Within harmonic transition-state theory on RPBE//rev-vdW-DF2, the reaction H2O* → OH* + H* on Rh(211) precovered with 1.7 (Cp) per nm² (1.78 nm² cell) (remark: the search may have missed a lower arrangement of the layer; any barrier to entering the layer is left out) is found to have a log10 of the reactive sticking probability at 300 °C, assuming no blocking by the layer of -7.5.
Within harmonic transition-state theory on r²SCAN+rVV10//rev-vdW-DF2, dissociation of adsorbed SiH2I2 into SiHI2* and H* on Si-terminated WSi2(112) (tetragonal phase) bearing 6.4 CH per nm² (slab cell with a surface area of 1.24 nm²) (remark: the same calculation in rev-vdW-DF2 missed its lab check on clean surfaces' barriers; the surface itself rearranges; the layer rearranges into a higher form than its reference, and a lower one may exist; any barrier to entering the layer is left out; the saddle is mainly another motion than the bond's breaking) is found to have a log10 of the reactive sticking probability at 300 °C, assuming no blocking by the layer of -5.3.
the reaction Rh(CH2CHCH2)(CO)2* → Rh(CO)2* + CH2CHCH2* on Al/Rh-terminated RhAl(110) precovered with 4.0 C2H5 per nm² (1.01 nm² cell) was studied in harmonic transition-state theory on optB88-vdW//rev-vdW-DF2 (remark: the same calculation in rev-vdW-DF2 missed its lab check on clean surfaces' barriers; DFT didn't follow the whole path; may be too fast, as any rise to the separated fragments isn't counted), where its log10 of the reactive sticking probability at 300 °C, assuming no blocking by the layer equals 0.0.
the elementary step N2H4* → NH2NH* + H* on CO-covered Mo(110) with 12.5 preadsorbed CO per nm² (slab cell with a surface area of 1.12 nm²) was studied in harmonic transition-state theory on r²SCAN+rVV10//rev-vdW-DF2 (remark: the same calculation in rev-vdW-DF2 missed its lab check on clean surfaces' barriers; any barrier to entering the layer is left out), where its log10 of the reactive sticking probability at 300 °C, assuming no blocking by the layer equals 0.0.
the reaction IrCp(CO)2* → Ir(CO)2* + (Cp)* on Ir(211) precovered with 7.7 O per nm² (slab cell with a surface area of 1.82 nm²) was studied in harmonic transition-state theory on rev-vdW-DF2 (remark: this method missed its lab check on clean surfaces' barriers; the barrier may be too high, as the path starts above the reactants' lowest state; no saddle was found on the path; may be too fast, as any rise to the separated fragments isn't counted), where its log10 of the reactive sticking probability at 300 °C, assuming no blocking by the layer equals 0.0.
the reaction Ru(C2H5)Cp(CO)2* → Ru(C2H5)(CO)2* + (Cp)* on Ru(10-15) precovered with 8.9 CO per nm² (slab cell with a surface area of 1.69 nm²) was studied in harmonic transition-state theory on r²SCAN+rVV10//rev-vdW-DF2 (remark: the same calculation in rev-vdW-DF2 missed its lab check on clean surfaces' barriers; the barrier may be far too high, as the path may not begin at the reactant's lowest pose; any barrier to entering the layer is left out; DFT didn't follow the whole path; may be too fast, as any rise to the separated fragments isn't counted), where its log10 of the reactive sticking probability at 300 °C, assuming no blocking by the layer equals 0.0.
the reaction Ni(iPr-amd)2* → Ni(CH3CH(CH2)NC(CH3)NCH(CH3)CH3)(iPr-amd)* + H* on Al/Ni-terminated NiAl(110) precovered with 1.8 CH3CH(CH2)CH3 per nm² (1.64 nm² cell, iPr-amd: N,N'-diisopropylacetamidinate) was studied in harmonic transition-state theory on optB88-vdW//rev-vdW-DF2 (remark: the same calculation in rev-vdW-DF2 missed its lab check on clean surfaces' barriers; any barrier to entering the layer is left out; may be too fast, as any rise to the separated fragments isn't counted), where its log10 of the reactive sticking probability at 300 °C, assuming no blocking by the layer equals -0.2.
the reaction Ti(N(CH3)2)2Cl2* → Ti(CH3NCH2)(N(CH3)2)Cl2* + H* on Si-terminated C54-TiSi2(111) precovered with 7.3 CH3 per nm² (slab cell with a surface area of 1.36 nm²) was studied in harmonic transition-state theory on r²SCAN+rVV10//rev-vdW-DF2 (remark: the same calculation in rev-vdW-DF2 missed its lab check on clean surfaces' barriers; the layer has a lower arrangement that the search missed; the surface itself rearranges; counts from the reactant's rearranged layer; may include a further rebuilding of the surface; may be too fast, as any rise to the separated fragments isn't counted), where its log10 of the reactive sticking probability at 300 °C, assuming no blocking by the layer equals -15.1.
the surface reaction AlI3* → AlI2* + I* over Al3Sc(111) (Al/Sc termination) at a Me-amd coverage of 2.5 per nm² (2.03 nm² cell, Me-amd: N,N'-dimethylacetamidinate) was studied in harmonic transition-state theory on RPBE//rev-vdW-DF2 (remark: may be too fast, as any rise to the separated fragments isn't counted), where its log10 of the reactive sticking probability at 300 °C, assuming no blocking by the layer equals -3.8.
SiCl4* → SiCl3* + Cl* on a RuSi(110) slab (CsCl type, Ru/Si-terminated) with a preadsorbed O coverage of 12.3 nm⁻² (slab cell with a surface area of 0.97 nm²) was studied in harmonic transition-state theory on optB88-vdW//rev-vdW-DF2 (remark: the same calculation in rev-vdW-DF2 missed its lab check on clean surfaces' barriers; the layer has a lower arrangement that the search missed; the surface itself rearranges; counts from the reactant's rearranged layer; the search may have missed a lower arrangement of the layer; may include a further rebuilding of the surface; only an estimate, as no saddle converged; may be too fast, as any rise to the separated fragments isn't counted; DFT didn't follow the whole path), where its log10 of the reactive sticking probability at 300 °C, assuming no blocking by the layer equals -16.5.
the reaction Ti(N(CH3)2)2Cl2* → Ti(CH3NCH2)(N(CH3)2)Cl2* + H* on Al-terminated Al3Ti(110) precovered with 17.1 H per nm² (slab cell with a surface area of 1.4 nm²) was studied in harmonic transition-state theory on r²SCAN+rVV10//rev-vdW-DF2 (remark: the same calculation in rev-vdW-DF2 missed its lab check on clean surfaces' barriers; the barrier may be far too high, as the path may not begin at the reactant's lowest pose; the layer rearranges into a higher form than its reference, and a lower one may exist; the search may have missed a lower arrangement of the layer; the barrier may be too low, as DFT didn't follow the whole path; may be too fast, as any rise to the separated fragments isn't counted), where its log10 of the reactive sticking probability at 300 °C, assuming no blocking by the layer equals -5.5.
the reaction IrF6* → IrF5* + F* on Al/Ir-terminated IrAl(110) precovered with 6.8 CH3 per nm² (1.02 nm² cell) was studied in harmonic transition-state theory on optB88-vdW//rev-vdW-DF2 (remark: the same calculation in rev-vdW-DF2 missed its lab check on clean surfaces' barriers; the saddle has no imaginary mode on a rigid slab; any barrier to entering the layer is left out; may be too fast, as any rise to the separated fragments isn't counted), where its log10 of the reactive sticking probability at 300 °C, assuming no blocking by the layer equals 0.0.